Computed values

- tetragonal Zn4TeSe2S [#111]: PW91 (remark: doubtful: it includes the strain energy of another functional's geometry) formation energy referenced to the P-43m phases of Zn4Se3S and Zn4Te3S 13.31 meV/atom